Simulation summary

Compound	Space group	Method	Result
Rb3VO2S2	Fmm2	r²SCAN+rVV10 shifted to the HSE06 gap	refractive index n along [100] at λ = 589 nm 1.87; nb(589 nm) 2.10; refractive index along the c axis at 589 nm 1.95
Sr2MnGaO5	Fmmm	r²SCAN+U shifted to the HSE06 gap	refractive index n along [100] at λ = 589 nm 2.03; nb(589 nm) 2.02; refractive index along the c axis at 589 nm 1.93
alpha-PrB3O6	-	r²SCAN shifted to the HSE06 gap	principal refractive index at 589 nm (axis inclined 12° to c) 1.70; index of refraction at 589 nm along a principal axis tilted 49° from a 1.77; nb(589 nm) 1.78
BaLaAgSe3	Pnma	r²SCAN+rVV10 shifted to the HSE06 gap	refractive index n along [100] at λ = 589 nm 2.91; nb(589 nm) 2.89; refractive index along the c axis at 589 nm 2.92
C2H5IN6PbS	P21/c	r²SCAN shifted to the HSE06 gap + SOC	principal refractive index at 589 nm (axis inclined 32° to c) 2.08; nb(589 nm) 2.14; index of refraction at 589 nm along a principal axis tilted 48° from a 2.22
Na4SnS4	P-421c	r²SCAN shifted to the HSE06 gap	n(E ⊥ c) at 589 nm 2.10; refractive index along the c axis at 589 nm 2.09
Sr2Cu2TeSeF2	P4mm	r²SCAN shifted to the HSE06 gap	n(E ⊥ c) at 589 nm 2.66; refractive index along the c axis at 589 nm 2.44
Sr2HfTe4	Pbam	r²SCAN+rVV10 shifted to the HSE06 gap	refractive index n along [100] at λ = 589 nm 3.35; nb(589 nm) 3.39; refractive index along the c axis at 589 nm 3.14
BiZn2O2(PO4)	Pnma	r²SCAN shifted to the HSE06 gap	refractive index n along [100] at λ = 589 nm 1.90; nb(589 nm) 1.98; refractive index along the c axis at 589 nm 1.96
Ac2In(SH)S4	Cmc21	r²SCAN shifted to the HSE06 gap	refractive index n along [100] at λ = 589 nm 2.52; nb(589 nm) 2.57; refractive index along the c axis at 589 nm 2.54
K4La3BiO8	R-3m	r²SCAN shifted to the HSE06 gap	n(E ⊥ c) at 589 nm 2.06; refractive index along the c axis at 589 nm 1.92
Sr2YAg5S6	C2/m	r²SCAN shifted to the HSE06 gap	nb(589 nm) 2.60; principal refractive index at 589 nm (axis inclined 36° to c) 2.74; index of refraction at 589 nm along a principal axis tilted 29° from a 2.76
CsRbK2OI2	I4mm	r²SCAN+rVV10 shifted to the HSE06 gap	n(E ⊥ c) at 589 nm 1.75; refractive index along the c axis at 589 nm 1.83
CsAgZn2Cl6	C2/c	r²SCAN+rVV10 shifted to the HSE06 gap	refractive index along the c axis at 589 nm 1.74; nb(589 nm) 1.77; n(589 nm) for E ⊥ bc 1.78
CdPdF4	I4/mcm	r²SCAN shifted to the HSE06 gap	n(E ⊥ c) at 589 nm 1.70; refractive index along the c axis at 589 nm 1.78
KCr(C2O4)2·2H2O	C2/m	r²SCAN+U shifted to the HSE06 gap	index of refraction at 589 nm along a principal axis tilted 23° from a 1.44; nb(589 nm) 1.58; principal refractive index at 589 nm (axis inclined 22° to c) 1.78